PET-OMat-S (machine-learned potential) predicts that La2NBi [P4/nmm, no. 129] has a cell volume per atom of 28.0 Å3/atom.
LDA predicts that the (110) face of zirconium titanium carbide ZrTi2C3 [I4/mmm, no. 139] (film thickness 8.9 Å) has a workfunction of 4.42 eV.
PBEsol+DMFT gives the (100) face of strontium iron boride SrFeB [P4/nmm, no. 129] (film thickness 3.7 Å) a largest paramagnetic-state d-shell local moment at long times of 0.369 μ_B, a maximum instantaneous local moment of a d shell of 1.734 μ_B and a quasiparticle mass renormalization of 1.284.
r2SCAN gives Ag_Mo (site 1 of 2) in δ3-MoN (1-in-16 replacement) an a of 5.781 Å, a cell parameter along the c axis of 5.644 Å, an avg. dopant–NN distance (6 neighbors) of 2.320 Å and a ΔV_atom/V_atom of 1.629 %.
r²SCAN+SOC gives the zirconium titanium niobium nitride Zr4Ti2NbN7 [R-3m, no. 166] a formation energy of -1.79 eV atom⁻¹.
r2SCAN gives the Sr-Au-Zn compound SrAuZn3 [I4mm, no. 107] a DOS within ~0.4 eV of EF of 0.469 states/eV per atom.
r2SCAN gives the (10-10) face of Ti-Pd-In compound Ti3Pd4In2 [P-3m1, no. 164] (film thickness 11.5 Å) a total magnetic moment per atom of 0.26 Bohr magnetons per atom.
BEEF-vdW predicts that the (001) surface of Li2AuSn2 [I41/amd] (9.8 Å film) (remark: doubtful: it includes the strain energy of another functional's geometry) has a specific surface energy of 0.90 J m⁻².
r2SCAN gives the (11-20) face of silver bromide AgBr3 [R-3m, no. 166] (film thickness 12.5 Å) a specific surface energy of 0.12 J m⁻².
LDA predicts that AsP [P3m1, no. 156] has a DOS within ~0.4 eV of EF of 0.155 states/eV per atom.
r2SCAN gives the (100) face of Zr-Al compound Zr2Al3 [Fdd2, no. 43] (film thickness 4.8 Å) a specific surface energy of 1.86 J m⁻².
r2SCAN predicts that Ba substituting for Ca (next to 1 Ca, 12 Pt and 3 Sr) in SrCa3Pt8 [Cm] (1 in 9) has an a of 9.458 Å, a cell length b of 5.460 Å, a cell parameter along the c axis of 9.467 Å, an avg. dopant–NN distance (16 neighbors) of 3.302 Å and a ΔV_atom/V_atom of 1.152 %.
PBEsol predicts that Mn_i× in cesium manganese chromium fluoride CsMnCrF6 [P312, no. 149] (27-atom simulation cell, with respect to the elemental phases) has a formation energy of 3.20 eV.
r2SCAN predicts that a neutral Al-on-Ge antisite (site 2 of 2) in Fe2AlGe [Pm-3m] (32-atom cell) has an avg. 1NN radial relaxation around the defect (+ outward, − inward) of 0.050 Å and a maximum host-atom displacement of 0.114 Å.
r2SCAN gives a neutral Mo-on-Rh antisite (next to 2 Mo and 10 Rh) in MoRh7 [Fm-3m] (32-atom cell, Rh-rich) a formation energy of 0.39 eV.
PBEsol predicts that Pt_Co (next to 7 Co, 6 Ge and 1 Ni) in cobalt nickel germanide Co5Ni2Ge4 [P3m1, no. 156] (1-in-15 replacement) has a substitution energy E_sub of -0.05 eV.